First-principles data

Formula, Symmetry, System, Functional, Remark, Surface energy σ [J/m2]
BaLa₅Sb₆ (barium lanthanum antimonide), C2/m, "(010) surface plane, 20.8 Å film", HSEsol, doubtful: it includes the strain energy of another functional's geometry, 0.9